Simulation summary

| Compound | Symmetry | Case | Theory | Result |
|---|---|---|---|---|
| A15 Nb3Bi | - | - | r2SCAN | density of electronic states g(E) within roughly 0.4 eV on either side of the Fermi level 0.592 states/eV per atom; polycrystalline shear modulus in the Voigt-Reuss-Hill approximation 69.59 GPa; Hill-averaged Young's modulus 183.4 GPa; elastic stiffness coefficient c11 302.5 GPa; elastic stiffness coefficient c12 100.8 GPa; elastic stiffness coefficient c44 54.09 GPa |
| HfZrTi2S8 | Pm | Ta substituting for Ti (site 1 of 2), 1 in 4 | PET-OMat-S (machine-learned potential) | substitution energy 0.78 eV |